Calculated properties

formula	system	method	remark	thermochemical threshold at 0 K [eV]
gas-phase reaction e + AlCl2(PH3) → PH3⁺ + AlCl2 + 2e	-	PBE0-D3(BJ)//ωB97X-D3(BJ)	not checked against measurements	10.34
gas-phase dissociative ionization e⁻ + ZrMeF → ZrMe⁺ + F + 2 e⁻	-	ωB97M-V//ωB97X-D3(BJ)	not checked against measurements; a ground state's spin is unsure	12.85
gas-phase dissociative ionization e⁻ + GeH3(NMe2) → GeH3⁺ + NMe2 + 2 e⁻	-	B2GP-PLYP-D3(BJ)//ωB97X-D3(BJ)	not checked against measurements	10.96
dipolar dissociation (DD) channel e⁻ + Si(CF3)F2 → F⁻ + [Si(CF3)F]⁺ + e⁻ (gas phase)	-	r²SCAN-D4//ωB97X-D3(BJ)	not checked against measurements	11.45
gas-phase EI fragmentation OsF2 + e⁻ → [OsF]⁺ + F + 2e⁻	-	CCSD(T)//ωB97X-D3(BJ)	not checked against measurements	14.08
the gas-phase dissociative ionization e⁻ + AlHF → AlH + F⁺ + 2 e⁻	-	B2GP-PLYP-D3(BJ)//ωB97X-D3(BJ)	not checked against measurements	22.68
gas-phase EI fragmentation IrHCl + e⁻ → [IrH]⁺ + Cl + 2e⁻	-	B2GP-PLYP-D3(BJ)//ωB97X-D3(BJ)	not checked against measurements	12.15
reaction Te(SH)2(g) + e⁻ → Te(SH)(g) + SH⁻(g)	-	ωB97M-V//ωB97X-D3(BJ)	not checked against measurements	-0.12
e + AlCl2(OCH2CF3) → OCH2CF3 + AlCl2+ + 2e (dissociative ionization, gas phase)	-	B2GP-PLYP-D3(BJ)//ωB97X-D3(BJ)	not checked against measurements	12.86
gas-phase dissociative electron attachment e⁻ + Mo(NtBu)(OH)2 → Mo(OH)2 + NtBu⁻	-	B2GP-PLYP-D3(BJ)//ωB97X-D3(BJ)	not checked against measurements; a ground state's spin is unsure	5.00
gas-phase dissociative electron attachment e⁻ + TiCl2(NEtMe) → TiCl2 + NEtMe⁻	-	r²SCAN-D4//ωB97X-D3(BJ)	not checked against measurements	2.96
electron-induced ion-pair dissociation of gaseous BCl(AsH3) into AsH3⁺ and BCl⁻	-	PBE0-D3(BJ)//ωB97X-D3(BJ)	not checked against measurements; the neutral has a lower form	9.67
gas-phase dissociative electron attachment e⁻ + MoO(Me-amd) → MoO + Me-amd⁻	Me-amd: N,N'-dimethylacetamidinato	CCSD(T)//ωB97X-D3(BJ)	not checked against measurements; some of this molecule's thresholds have a large triples correction	2.95
the gas-phase dissociative electron attachment e⁻ + GeBr3I → GeBr2I⁻ + Br	-	B2GP-PLYP-D3(BJ)//ωB97X-D3(BJ)	not checked against measurements	-0.74
gas-phase EI fragmentation SiH2I2 + e⁻ → [SiH2I]⁺ + I + 2e⁻	-	ωB97M-V//ωB97X-D3(BJ)	not checked against measurements	10.61
the gas-phase dissociative electron attachment e⁻ + Ti(iPr)Cl3 → TiCl3⁻ + iPr	-	ωB97M-V//ωB97X-D3(BJ)	not checked against measurements	-0.30
reaction NClBr2(g) + e⁻ → NClBr⁻(g, weakly bound fragment complex) + Br(g)	-	ωB97M-V//ωB97X-D3(BJ)	not checked against measurements	-1.25
the gas-phase dissociative ionization e⁻ + SiMe3(NEtMe) → SiMe2(NEtMe) + CH3⁺ + 2 e⁻	-	ωB97M-V//ωB97X-D3(BJ)	not checked against measurements	13.67
gas-phase dissociative ionization e⁻ + SiEt2Cl2 → SiEtCl2⁺ + C2H5 + 2 e⁻	-	r²SCAN-D4//ωB97X-D3(BJ)	not checked against measurements	10.69
gas-phase dissociative ionization e⁻ + Mo(CO)5(CNMe) → Mo(CO)5 + CNMe⁺ + 2 e⁻	CNMe: methyl isocyanide	r²SCAN-D4//ωB97X-D3(BJ)	not checked against measurements	12.98
dissociative electron attachment to gas-phase IrOF2 yielding F⁻ and IrOF	-	CCSD(T)//ωB97X-D3(BJ)	not checked against measurements; some of this molecule's thresholds have a large triples correction	-0.36
gas-phase dissociative electron attachment e⁻ + CuH(dmap) → Cu(dmap) + H⁻	dmap: 1-dimethylamino-2-propoxo	PBE0-D3(BJ)//ωB97X-D3(BJ)	not checked against measurements	1.79
gas-phase dissociative electron attachment e⁻ + MoMe5 → MoMe4 + CH3⁻	-	B2GP-PLYP-D3(BJ)//ωB97X-D3(BJ)	not checked against measurements	1.39
gas-phase dissociative ionization e⁻ + InMe(nBu) → In(nBu)⁺ + CH3 + 2 e⁻	-	CCSD(T)//ωB97X-D3(BJ)	not checked against measurements	8.00